Within r2SCAN meta-GGA, terbium-doped ZrO$_2$, monoclinic P21/c polymorph, 12.5% cation-site substitution, 3.12% of O sites vacant as compensation (zero pressure, one Zr$_{28}$Tb$_4$O$_{62}$ SQS) (remark: not checked against measurements; a more distorted form of the stress-free polar phase is lower) is found to have an energy relative to the polar o-phase (Pca2_1) of -39.2 meV per formula unit.
Within LAK on r2SCAN geometries, an O atom (bonded to 1 In and 3 Zn; 2.99 Å from the defect) at an O vacancy holding two H (charge +2; as one H on metal and a hydroxyl; the missing O was bonded to 2 In and 2 Zn; nearest metals Zn at 1.9 Å, In at 2.1 Å, Zn at 2.6 Å, In at 3.0 Å and In at 3.6 Å) in amorphous indium-zinc oxide (1:1 In:Zn) (remark: such values missed their lab check; a learned potential made the glass; the sign means little, as η is near 1) is found to have a ¹⁷O quadrupolar coupling constant C_Q of 2.37 MHz.